## amorphous InGaZnO$_4$, In atom (with a share of the trapped electrons; neighbours O at 2.15, 2.15, 2.22, 2.23 and 2.50 Å; nearest metal In at 2.98 Å; 2.0 Å from the defect) at an O vacancy holding one H (charge -1; as H on metal; the missing O was bonded to 2 Ga and 1 Zn; nearest metals In at 2.0 Å, In at 2.1 Å, In at 2.4 Å, Ga at 2.8 Å and Ga at 3.5 Å)
r²SCAN ΔSCF results
remark: not checked against measurements; a learned potential made the glass; it may ionize in a larger cell; metals trap two of the electrons, and in HSE06 such forms are almost never as stable as charge +1; without the cell's charged background, about 0.2 eV higher per unit of positive charge
In 3d core-level binding energy shift relative to the In average in the defect-free film: -0.43 eV